{"compound": "Ti", "space_group": "P63/mmc", "system": "free-standing 0.87 nm diameter [2-1-10] nanowire, 10 atoms per repeat", "method": "PBEsol on rescaled r²SCAN geometries", "remark": "not checked against measurements", "excess energy with respect to bulk at 0 K [eV atom⁻¹]": 1.077, "surface excess energy based on nominal area at 0 K [J/m^2]": 2.21}
{"compound": "hydroxylated α-Al2O3(0001), with 15.3 bridging OH per nm²", "system": "band of the skeletal bend at CH bonded to two C (mixed with the C-C stretch of CH bonded to two C; skeletal bend at C bonded to two C and Si; the 2nd highest in wavenumber of 4 such; one mode per cell) at the reacting site after the step O-H* + SiPh(OMe)3 → O-SiPh(OMe)2* + MeOH, 1.4 nm² cell", "method": "rev-vdW-DF2", "remark": "such values missed their lab check in r2SCAN+rVV10; the product may have lower forms", "ω_harm [cm⁻¹]": 991}
{"compound": "Ru(0001)-(2×2) with 0.25 ML of O in hcp sites", "system": "surface Ru atom (bonded to O and 9 Ru, and to O of the adsorbate; 0.9 Å below the adsorbate-free surface's top heavy atom) beside intact adsorbed Hf(MeCp)2Me(OMe), θ = 0.57 nm⁻²", "method": "PBEsol ΔSCF on r²SCAN+rVV10 geometries", "remark": "its lab check passed, but had no case like this; at best metastable, as a reacted form is lower", "EB(Ru 3d5/2) (EF = 0, calibrated to one experimental line) [eV]": 280.21, "XPS chemical shift of Ru 3d5/2 from the substrate component [eV]": 0.22}
{"compound": "amorphous InGaZnO4 surface model (OH coverage = 6.9 nm⁻²)", "system": "band of the bend of OH bonded to Ga (the lower in wavenumber of 2 such; one mode per cell) at the reacting site before the step O-H* + HfCl4 → O-HfCl3* + HCl, simulation cell of 1.2 nm²", "method": "DFT (PBEsol)", "remark": "not checked against measurements; one small patch, and a learned potential made the glass", "infrared intensity per cell for polarization perpendicular to the surface [km/mol]": 23}
{"compound": "the aqueous cleavage of the Si-O bond of SiF3-OSi(OH)3 (a cluster model of SiO2) by water", "system": "6 further explicit waters, in pure water, associative path", "method": "ωB97M-V/SMD//B3LYP-D4", "remark": "this method missed its lab check; the vibrations don't confirm a saddle", "fourth transition-state free energy with respect to infinitely separated reactants (silicon–oxygen bond cleavage, 25 °C) [kJ mol⁻¹]": 16.4}
{"compound": "commensurately strained Al0.25Ga0.75N on (0001) GaN", "system": "N atom (bonded to 3 Ga at 1.86 to 2.02 Å and 1 Al at 1.91 Å; 3.2 Å from the defect's centre; 1.7 Å into the Al0.25Ga0.75N from the interface at the N face (000-1) of GaN) at an N vacancy (charge +3; 1.6 Å into the Al0.25Ga0.75N from the interface at the N face (000-1) of GaN) in a stack", "method": "HSE06 ΔSCF", "remark": "atoms' shifts narrowly missed their lab check; one small model of the interface; the alloy is an ordered stand-in", "N 1s chemical shift relative to the same atom in the absence of the defect [eV]": 1.34}
{"compound": "amorphous oxide with a metal composition of In:Ga:Zn = 5:1:6", "system": "Zn atom (neighbours O at 1.93, 1.95 and 1.96 Å; H at 1.73 Å; nearest metal Zn at 3.00 Å; 1.73 Å from the defect) at an O vacancy holding one H (charge -1; as H on metal; the missing O was bonded to 2 In and 2 Zn; nearest metals Zn at 2.0 Å, In at 2.0 Å, Zn at 2.2 Å, In at 2.4 Å and Zn at 3.1 Å)", "method": "LAK ΔSCF on r²SCAN geometries", "remark": "not checked against measurements; a learned potential made the glass; it may ionize in a larger cell; metals trap two of the electrons, and in HSE06 such forms are almost never as stable as charge +1; without the cell's charged background, about 0.2 eV higher per unit of positive charge", "Zn 2p binding energy relative to the average for zinc in the defect-free film [eV]": 0.01}
{"compound": "amorphous In-Ga mixed oxide with a molar In-to-Ga ratio of 1:5", "system": "O atom (bonded to 3 Ga at 1.86 to 1.91 Å), sample 3, generated by quenching, no defect introduced", "method": "LAK on r²SCAN geometries", "remark": "such values missed their lab check; a learned potential made the glass", "¹⁷O quadrupolar coupling constant C_Q [MHz]": 6.40}
{"compound": "amorphous HfOF2", "system": "ligand transfer F* + Al(CH3)3 → CH3* + AlF(CH3)2, which hands CH3 to a top Hf atom (originally bonded to 6 F), 1.39 nm² cell", "method": "ωB97M-V//r²SCAN+rVV10", "remark": "r2SCAN+rVV10 missed its lab check on barriers; a higher saddle may lie on the way; one site of one small amorphous model; the barrier may be largely the molecule's release from another site", "activation energy Ea, referenced to the adsorbed state [eV]": 0.50, "ETS relative to the separated reactants [eV]": -0.98, "reverse reaction barrier with the products still adsorbed [eV]": 0.83}
{"compound": "clean Al(111)", "system": "band of the skeletal bend at CH bonded to Al and two C (mixed with the skeletal bend at CH bonded to two C; one mode per cell) at the reacting site after the step RuCp2 → Ru(C5H5)* + C5H5*, simulation cell of 1.1 nm²", "method": "DFT (PBEsol)", "remark": "not checked against measurements; the product may have lower forms", "infrared intensity per cell for polarization perpendicular to the surface [km/mol]": 1.4}
{"compound": "β-ZrF4(100) with one added ZrF4 unit", "system": "added Zr atom (originally bonded to 6 F) carrying 3 CH3COO (the surface has 3 F fewer), 1.54 nm² cell", "method": "r²SCAN+rVV10", "remark": "crowded by its periodic images", "atoms-in-molecules (AIM) Bader charge of Zr [e]": 2.85, "combined Bader charge of the ligands [e]": -1.87, "displacement of the Zr atom away from the surface [Å]": 0.19, "smallest bond length linking the zirconium atom to the surface [Å]": 2.09, "number of remaining Zr–surface bonds": 3}
{"compound": "wurtzite zinc oxide", "space_group": "No. 186", "system": "Pt incorporated on the Zn sublattice (PtZn), μ_tot(q = +2) = 2 μB, μ_tot(q = +1) = 1 μB", "method": "r2SCAN meta-GGA", "remark": "the spin is unsure; this method missed its lab check", "transition level ε(+1/+2) measured from the VBM [eV]": 0.00, "transition level ε(+1/+2) measured down from the CBM [eV]": 1.26}
{"compound": "non-crystalline Si3N4 with surface concentrations [NH2] = 4.3 nm⁻² and [NH] = 4.3 nm⁻²", "system": "etch step (*N)2SiF2 + HF(g) + NH3(g) → (*N)SiF3 + *NH + NH3(g) (HF breaking the Si-N back bond, with NH3 as the proton's relay; once the site has reacted with 1 HF), Si center, neighbors before reaction F (1.59 Å), F (1.60 Å), N (1.71 Å) and N (1.73 Å), scission of the 1.71 Å bond, 1.16 nm² cell", "method": "rev-vdW-DF2//r²SCAN+rVV10", "remark": "r2SCAN+rVV10 missed its lab check on barriers; a lower path may exist; its edge-sharing tetrahedra may be unusually reactive; one patch of a glass that a learned potential made; one site of one small amorphous model; the surface is metastable, as it has a lower form", "forward barrier from the adsorbed state [eV]": 1.00, "ETS (relative to separated reactants) [eV]": -0.25, "E(TS) − E(adsorbed products) [eV]": 0.79}
{"compound": "ferroelectric orthorhombic hafnium oxide", "system": "N–C defect pair (NO–CO), charge 0, spin 1/2, on the O site with 4 Hf at a mean 2.18 Å and the O site with 4 Hf at a mean 2.18 Å, about C1 symmetry, nucleus: Hf with 6 O at 2.02 to 2.25 Å and 1 N at 2.53 Å, 3.6 Å from the atom with the most spin", "method": "HSE06 hybrid DFT", "remark": "the electron may be partly the host's own; the isotropic part lacks core polarization", "isotropic hyperfine coupling constant of ¹⁷⁷Hf [MHz]": 30.4, "axial part (A∥ − A_iso)/2 of the ¹⁷⁷Hf hyperfine tensor [MHz]": 2.72}
{"compound": "Fe interstitial near the Si4O5N2–Si(001) interface", "system": "0.2 Å into the Si from interface 2, bonded to 1 N + 4 Si at charge +2, bonded to 1 N + 5 Si at charge -1", "method": "r2SCAN meta-GGA", "remark": "one site in one model; includes a wider rearrangement of the stack; not converged with the cell's size", "defect effective U parameter centered on charge state +1 [eV]": 1.55, "defect effective U parameter centered on charge state 0 [eV]": 0.49, "defect effective U parameter centered on charge state -1 [eV]": 0.10}
{"compound": "fully NH-covered TiN(111), with NH on the N sites that continue the bulk lattice", "system": "Cl atom (bonded to Al; accepting 2 H bonds from N) of intact adsorbed AlMe2Cl, θ = 1.08 nm⁻²", "method": "RPBE ΔSCF on r²SCAN+rVV10 geometries", "remark": "its lab check passed, but had no case like this; an idealized termination; a bond of the surface opens; the hole is probably overscreened in this small cell", "EB(Cl 2p3/2) (EF = 0, calibrated to one experimental line) [eV]": 198.79}